LDA run on Sc₃Zn₄Si₂(101̄0) (No. 189), d_slab = 5.6 Å finished: workfunction = 3.27 eV
r2SCAN run on SrMn₂C₂(100) (No. 139), d_slab = 7.1 Å finished: workfunction = 4.07 eV
vdW-DF3-opt1 run on Pd7Al3 (C2/m), (110) surface, 15.4 Å film finished: workfunction = 4.89 eV
r²SCAN+D3(BJ)-ATM run on TiAu2 (I4/mmm), (101) surface, 12.7 Å film finished: workfunction = 4.89 eV